{"compound": "β-Si3N4", "space_group": "P63/m", "system": "Cr on Si's site, charge +1, spin 1/2, about Cs symmetry, nucleus: Si with 4 N at 1.72 to 1.77 Å, 3.06 Å from the atom with the most spin", "method": "r2SCAN on HSE06 geometries", "remark": "the isotropic part lacks core polarization", "isotropic ²⁹Si hyperfine coupling a [MHz]": -12.7, "axial ²⁹Si hyperfine coupling b (A∥ = a + 2b) [MHz]": -1.40}
{"compound": "Si", "system": "C(i)-O(i), charge +1, spin 1/2, about Cs symmetry, nucleus: Si with 4 Si at 2.32 to 2.36 Å, 3.42 Å from the atom with the most spin, mean of 2 alike", "method": "r2SCAN on HSE06 geometries", "remark": "sensitive to the k-mesh; rough, as it's sensitive to the k-mesh; the isotropic part lacks core polarization", "isotropic ²⁹Si hyperfine coupling a [MHz]": -28.2, "axial ²⁹Si hyperfine coupling b (A∥ = a + 2b) [MHz]": -5.41}
{"compound": "alpha-quartz SiO2", "system": "P(Si)-V(Si), charge 0, spin 1/2, about C1 symmetry, nucleus: Si with 4 O at 1.61 to 1.62 Å, 3.11 Å from the atom with the most spin", "method": "PBEsol on HSE06 geometries", "remark": "the isotropic part lacks core polarization", "isotropic ²⁹Si hyperfine coupling a [MHz]": 0.12, "axial ²⁹Si hyperfine coupling b (A∥ = a + 2b) [MHz]": -0.40}
{"compound": "4H-SiC", "space_group": "P63mc", "system": "B on Si's site next to O on C's site, 4H polytype, charge 0, spin 1/2, on the hexagonal site of C and the quasi-cubic site of Si, about Cs symmetry, nucleus: Si with 4 C at 1.88 to 1.92 Å, 2.63 Å from the atom with the most spin", "method": "PBEsol on HSE06 geometries", "remark": "the isotropic part lacks core polarization", "isotropic ²⁹Si hyperfine coupling a [MHz]": -6.09, "axial ²⁹Si hyperfine coupling b (A∥ = a + 2b) [MHz]": -1.96}